compound & space group & system & observed & functional & result \\
\hline
niobium tungsten carbide NbW$_{4}$C$_{5}$ & P$\bar{6}$m2 & - & - & r²SCAN & DOS within ~0.2 eV of E$_{F}$ 0.242 states/eV per atom \\
intermetallic Ni$_{4}$AgPdSn$_{2}$ & R3m & - & - & LDA & DOS within ~0.2 eV of E$_{F}$ 0.614 states/eV per atom \\
MoCoCu2 & Amm2 & +2% uniaxial strain along [100] & - & GGA-PBE & DOS within ~0.2 eV of E$_{F}$ 0.848 states/eV per atom; spin polarisation of the electronic states near the Fermi level -20.33 %; largest local magnetic moment (spin contribution) 0.556 Bohr magnetons; strain energy E$_{s}$ 3.746 meV/atom; σ$_{uniaxial}$ (tensile > 0) 4.936 GPa \\
Co$_{2}$CaPAs & I4mm & - & - & GGA-PBEsol & DOS within ~0.2 eV of E$_{F}$ 0.567 states/eV per atom; spin polarisation of the electronic states near the Fermi level 26.32 %; largest local magnetic moment (spin contribution) 0.547 Bohr magnetons \\
LiSbS$_{2}$ & Pmmm & at a pressure of 2 GPa & - & GGA-PBEsol & DOS within ~0.2 eV of E$_{F}$ 0.360 states/eV per atom; mean Fermi velocity ⟨v$_{F}$⟩ 5.309 10⁵ m/s \\
delta-WN & P$\bar{6}$m2 & - & WN (phase not stated): Young's modulus = 390 GPa (single crystal) & GGA-PBEsol & DOS within ~0.2 eV of E$_{F}$ 0.501 states/eV per atom; Hill shear modulus 183.7 GPa; E$_{Hill}$ 478.9 GPa; stiffness matrix element C11 693.9 GPa; stiffness matrix element C12 204.6 GPa; stiffness matrix element C13 280.6 GPa \\
yttrium nickel carbide YNiC$_{2}$ & Amm2 & - & - & LDA (VWN) & DOS within ~0.2 eV of E$_{F}$ 0.329 states/eV per atom; mean Fermi velocity ⟨v$_{F}$⟩ 3.494 10⁵ m/s \\
cobalt nickel boride Co$_{3}$NiB$_{2}$ & Fmm2 & uniaxial strain ∥ [010]: +1.5%, transverse dimensions constant & - & vdW-DF-cx & DOS within ~0.2 eV of E$_{F}$ 1.221 states/eV per atom; spin polarisation of the electronic states near the Fermi level -50.35 %; largest local magnetic moment (spin contribution) 0.807 Bohr magnetons \\
tantalum rhenium telluride TaReTe$_{4}$ & P$\bar{6}$m2 & at a pressure of 4 GPa & - & LDA & DOS within ~0.2 eV of E$_{F}$ 0.807 states/eV per atom \\
nickel antimonide Ni$_{3}$Sb & Pm$\bar{3}$m & - & - & LDA & DOS within ~0.2 eV of E$_{F}$ 0.872 states/eV per atom; mean Fermi velocity ⟨v$_{F}$⟩ 2.639 10⁵ m/s \\
zirconium tungsten carbide ZrW$_{3}$C$_{4}$ & R$\bar{3}$m & - & - & GGA-PBE & DOS within ~0.2 eV of E$_{F}$ 0.410 states/eV per atom \\
niobium chromium nitride NbCrN$_{2}$ & Pmm2 & under uniaxial strain of +2.4% in the [001] direction & - & WC & DOS within ~0.2 eV of E$_{F}$ 0.483 states/eV per atom; mean Fermi velocity ⟨v$_{F}$⟩ 2.546 10⁵ m/s; strain energy E$_{s}$ 9.348 meV/atom; σ$_{uniaxial}$ (tensile > 0) 13.12 GPa \\
titanium nickel silicide Ti$_{2}$NiSi$_{6}$ & Immm & with the lattice vectors of Co$_{2}$NiSi$_{6}$ & - & GGA-PBEsol & DOS within ~0.2 eV of E$_{F}$ 0.460 states/eV per atom \\
intermetallic TaNbCo$_{4}$ & F$\bar{4}$3m & - & - & GGA-PBE & DOS within ~0.2 eV of E$_{F}$ 1.514 states/eV per atom; spin polarisation of the electronic states near the Fermi level -7.12 % \\
SiSb & P$\bar{6}$m2 & - & - & GGA-PBEsol & DOS within ~0.2 eV of E$_{F}$ 0.501 states/eV per atom; mean Fermi velocity ⟨v$_{F}$⟩ 12.84 10⁵ m/s \\
intermetallic Nb$_{2}$Ru$_{4}$CuAl$_{3}$ & Amm2 & ε$_{biax}$ = +1.6% in the (010) plane, all other strains zero & - & LDA & DOS within ~0.2 eV of E$_{F}$ 0.528 states/eV per atom; strain energy E$_{s}$ 10.70 meV/atom; mean in-plane stress (negative in compression) 7.268 GPa \\
intermetallic ZrCu$_{2}$Hg & Fm$\bar{3}$m & - & - & PBE+SOC & DOS within ~0.2 eV of E$_{F}$ 0.351 states/eV per atom; mean Fermi velocity ⟨v$_{F}$⟩ 5.317 10⁵ m/s \\
intermetallic YSn$_{3}$ & Fm$\bar{3}$m & - & - & GGA-PBEsol & DOS within ~0.2 eV of E$_{F}$ 0.706 states/eV per atom; mean Fermi velocity ⟨v$_{F}$⟩ 6.135 10⁵ m/s \\
intermetallic Ag$_{2}$Ni$_{3}$ & R$\bar{3}$m & - & - & r²SCAN & DOS within ~0.2 eV of E$_{F}$ 0.833 states/eV per atom; spin polarisation of the electronic states near the Fermi level -65.40 %; largest local magnetic moment (spin contribution) 0.786 Bohr magnetons \\
1T-TiSe$_{2}$ & - & at a pressure of 3 GPa & - & rev-vdW-DF2 & DOS within ~0.2 eV of E$_{F}$ 0.337 states/eV per atom; mean Fermi velocity ⟨v$_{F}$⟩ 4.205 10⁵ m/s \\
PdGe & P213 & - & - & GGA-PBE & DOS within ~0.2 eV of E$_{F}$ 0.322 states/eV per atom \\
intermetallic Ta$_{2}$GaAl & Pmmm & ε$_{biax}$ = -2.25% in the (001) plane, all other strains zero & - & LDA & DOS within ~0.2 eV of E$_{F}$ 0.388 states/eV per atom; mean Fermi velocity ⟨v$_{F}$⟩ 5.769 10⁵ m/s \\
SbPS$_{4}$ & P3m1 & - & - & GGA-PBEsol & DOS within ~0.2 eV of E$_{F}$ 0.488 states/eV per atom \\
intermetallic AuAgSn$_{3}$ & C2 & under uniaxial strain of +4.5% in the [100] direction & - & GGA-PBEsol & DOS within ~0.2 eV of E$_{F}$ 0.385 states/eV per atom; strain energy E$_{s}$ 4.221 meV/atom; σ$_{uniaxial}$ (tensile > 0) 1.022 GPa \\